We ran DD-RSH-CAM on a neutral Te-on-S antisite in Cd3ZnSTe3 (Amm2) (32-atom cell) and found that its calculated widest gap near the Fermi level is 1.275 eV and its calculated gap between filled and empty levels is 1.275 eV.
We ran HSE06 on Pt substituting for Ge in Sr2GeO4 (P21/c) (1 in 4) and found that its calculated widest gap near the Fermi level is 1.977 eV, its calculated gap between filled and empty levels is 1.715 eV, its net spin moment of the cell is 2 μB and its largest spin moment on one atom is 0.798 μB.